When rock-salt HfC in Fm-3m is calculated with HSE06 (remark: doubtful: it includes the strain energy of another functional's geometry), the E_f is -1.06 eV per atom. When it is measured, the formation enthalpy is -219 kJ/mol, or -1.13 eV/atom (NaCl type).

When hexagonal BaPtZn in #194 is calculated with vdW-DF-cx (remark: doubtful: it includes the strain energy of another functional's geometry), the E_f is -0.64 eV per atom.

When tetragonal Sr2AlO4 in #139 is calculated with WC, the E_f is -2.99 eV per atom.

We ran PBEsol on CdZnTe2 in P-4m2 and found that its E_f is -0.37 eV per atom.

We ran SevenNet-l3i5 (machine-learned potential) on orthorhombic VNi in #65 and found that its E_f is -0.14 eV per atom.

When TiAl2Si in I4/mmm is calculated with SevenNet-l3i5 (machine-learned potential), the E_f is -0.45 eV per atom.

We ran rVV10 on trigonal Hf3SSeTe4 in #156 and found that its E_f is -0.99 eV per atom.

We ran r2SCAN on monoclinic K2ThPbSeS3 in #6 and found that its E_f is -1.64 eV per atom.

We ran LDA on tetragonal AuRhCu2 in #123 (remark: doubtful: it relaxed to a cell whose proportions differ from the given one's by over 8%) and found that its E_f is 0.08 eV per atom.

When tetragonal Ta2Ti2Ru in #139 is calculated with PBEsol, the E_f is -0.17 eV per atom.

We ran rVV10 on rhombohedral Ga5N4 in #166 and found that its E_f is 0.06 eV per atom.

When trigonal HfPt2O6 in #162 is calculated with PBEsol, the E_f is -1.49 eV per atom.

We ran MACE-MPA-0 (machine-learned potential) on tetragonal ScZrIn in #107 (remark: doubtful: it relaxed to a cell whose proportions differ from the given one's by over 8%) and found that its E_f is -0.28 eV per atom.

When tetragonal Ta2Ga in #139 is calculated with N12, the E_f is -0.17 eV per atom.

We ran HSE06+D3(BJ) on NbPt2S3Se3 in P3m1 and found that its E_f is -0.63 eV per atom.

When cubic LiTaOsSi in #216 is calculated with PBEsol, the E_f is -0.49 eV per atom.